First-principles data

4H-SiC, Er on C's site, 4H polytype, quasi-cubic (k) C site, charge +3, Er relaxed off the site, like an interstitial beside a vacancy; r²SCAN + T-matrix (remark: not checked against measurements; the defect's scattering is probably a little low; a weak resonance can come from the cell's size); resonant phonon-scattering frequency 2.9 THz